clean Ge(001)-2×1, reaction N (adatom) + Ge (top layer) → N (top layer) + Ge (adatom) (incorporation of an adatom), 2.56 nm² cell by r²SCAN+rVV10 (remark: includes a rearrangement of the surface) -> mean length of the N atom's bonds to the host (in the top layer) 1.92 Å
4H-SiC (000-1) surface with all dangling bonds capped by H, neutral N atom on C's site, surface supercell of 0.98 nm² by r²SCAN+rVV10 -> mean length of the N atom's bonds to the host (in the third atomic layer) 1.91 Å, mean length of the N atom's bonds to the host (in the fifth atomic layer) 1.92 Å, mean length of the N atom's bonds to the host (in the top atomic layer, without that site's H) 1.78 Å
Cl-covered Si(001)-2×1, neutral N atom on Si's site, 2.36 nm² cell by r²SCAN+rVV10 (remark: includes a rearrangement of the surface; the dopant has lost some of that site's bonds) -> mean length of the N atom's bonds to the host (in the top atomic layer) 1.80 Å, mean length of the N atom's bonds to the host (in the second atomic layer) 1.81 Å
bare InP(001)(2×4) mixed-dimer surface, neutral N atom on P's site, surface supercell of 2.77 nm² by r²SCAN+rVV10 (remark: includes a rearrangement of the surface) -> mean length of the N atom's bonds to the host (in the top atomic layer) 2.11 Å